First-principles data

We ran r2SCAN+rVV10 on HfBaSe2S in P4/mmm, No. 123 and found that its n(Ba 5p) per atom summed over filled states is 6.0, its occupied Ba 5p band centre relative to the VBM is -13.26 eV, its n(Hf 5d) per atom summed over filled states is 2.8, its n(Se 4p) per atom summed over filled states is 4.9, its occupied Se 4p band centre relative to the VBM is -2.42 eV and its n(S 3p) per atom summed over filled states is 4.9.
We ran r2SCAN on intermetallic MnPd9Bi2 in P4/mmm, No. 123 and found that its n(Bi 6p) per atom summed over filled states is 2.9 and its Bi 6p-band center vs. EF (occupied states) is -4.65 eV.
When thorium titanium nitride (Th2TiN4) in Cmce, No. 64 is calculated with r2SCAN, the n(N 2p) per atom summed over filled states is 4.0 and the occupied N 2p band centre relative to the VBM is -2.66 eV.
When C13H10BF2N3 in Cc, No. 9 is calculated with r2SCAN+rVV10, the n(N 2p) per atom summed over filled states is 3.5, the occupied N 2p band centre relative to the VBM is -5.78 eV, the n(F 2p) per atom summed over filled states is 5.5 and the occupied F 2p band centre relative to the VBM is -4.91 eV.
When silver iridium fluoride (AgIrF6) in C2/m, No. 12 is calculated with r2SCAN, the n(Ag 4d) per atom summed over filled states is 9.8, the occupied Ag 4d band centre relative to the VBM is -1.17 eV, the n(Ir 5d) per atom summed over filled states is 6.1, the occupied Ir 5d band centre relative to the VBM is -4.50 eV, the n(F 2p) per atom summed over filled states is 5.5 and the occupied F 2p band centre relative to the VBM is -4.48 eV.
When intermetallic Cr2FeRh9 in P4/mmm, No. 123 is calculated with r2SCAN, the n(Cr 3d) per atom summed over filled states is 4.8, the Cr 3d-band center vs. EF (occupied states) is -2.30 eV, the n(Fe 3d) per atom summed over filled states is 6.4, the Fe 3d-band center vs. EF (occupied states) is -3.54 eV, the n(Rh 4d) per atom summed over filled states is 8.2 and the Rh 4d-band center vs. EF (occupied states) is -3.02 eV.
We ran r2SCAN on calcium iridium phosphide (Ca3Ir6P5) in Pmmn, No. 59 and found that its n(Ir 5d) per atom summed over filled states is 8.0, its Ir 5d-band center vs. EF (occupied states) is -3.66 eV, its n(P 3p) per atom summed over filled states is 3.7 and its P 3p-band center vs. EF (occupied states) is -5.36 eV.
When C10H22Br2N2 in C2/c, No. 15 is calculated with r2SCAN+rVV10, the n(Br 4p) per atom summed over filled states is 5.7 and the occupied Br 4p band centre relative to the VBM is -0.43 eV.
We ran r2SCAN+rVV10 on cesium thallium bromide (CsTl2Br4) in Cmcm, No. 63 and found that its n(Cs 5p) per atom summed over filled states is 6.0, its Cs 5p-band center vs. EF (occupied states) is -7.66 eV, its n(Tl 6s) per atom summed over filled states is 1.8, its Tl 6s-band center vs. EF (occupied states) is -4.23 eV, its n(Tl 6p) per atom summed over filled states is 1.0 and its n(Br 4p) per atom summed over filled states is 5.4.
We ran r2SCAN on intermetallic V6Ru5Rh in C2/m, No. 12 and found that its n(V 3d) per atom summed over filled states is 3.8, its V 3d-band center vs. EF (occupied states) is -2.56 eV, its n(Ru 4d) per atom summed over filled states is 7.3, its Ru 4d-band center vs. EF (occupied states) is -3.25 eV, its n(Rh 4d) per atom summed over filled states is 8.2 and its Rh 4d-band center vs. EF (occupied states) is -3.62 eV.
We ran r2SCAN on Mg8RuIr2 in Immm and found that its n(Ru 4d) per atom summed over filled states is 8.3, its Ru 4d-band center vs. EF (occupied states) is -1.42 eV, its n(Ir 5d) per atom summed over filled states is 8.8 and its Ir 5d-band center vs. EF (occupied states) is -2.20 eV.
We ran r2SCAN on copper nickel titanium sulfide (Cu3NiTi8S16) in R3m, No. 160 and found that its n(S 3p) per atom summed over filled states is 4.7 and its S 3p-band center vs. EF (occupied states) is -4.14 eV.